DFT results

According to r²SCAN, SnSeO in P31 (+1% biaxial strain parallel to (0001)) has an electron effective mass m* of 0.29 m0.
According to HSE, ZrAg3KSe2S2 in Cmm2 (+3% biaxial strain parallel to (001)) has an electron effective mass m* of 0.34 m0.
At the HLE17 level, Bi2AlS4I in C2/m (remark: doubtful) shows an electron effective mass m* of 0.48 m0.
According to optB88-vdW, Ga4In3P6As in Cm has an electron effective mass m* of 0.07 m0.
According to GLLB-SC, the strontium platinum fluoride SrPtF6 in Fm-3m (+3% biaxial strain parallel to (001)) (remark: doubtful) has an electron effective mass m* of 2.21 m0.
According to r²SCAN, thortveitite-type zinc pyrovanadate (sheared by +3.6% between the [010] and [100] axes) (remark: doubtful: the cells may differ in a second way, such as a distortion that only some of them made, so their differences needn't come from the stated change) has an electron effective mass m* of 1.45 m0.
According to AK13, Sn2HgCdMg4Se8 in Pm has an electron effective mass m* of 0.48 m0.
At the GGA-PBEsol level, NiLaBaSbO6 in Cm (remark: doubtful) shows an electron effective mass m* of 1.72 m0.
According to r2SCAN+D3(BJ), C2N2Se3 in Pnma has an electron effective mass m* of 0.72 m0.
According to DFT-LDA, sulfur in C2/c has an electron effective mass m* of 0.30 m0.
According to DFT-LDA, antimony trisulfide in P21/m has an electron effective mass m* of 0.24 m0.
According to r²SCAN, MgCN2 in R-3m (-1.5% biaxial strain in the (11-20) plane) (remark: doubtful) has an electron effective mass m* of 0.95 m0.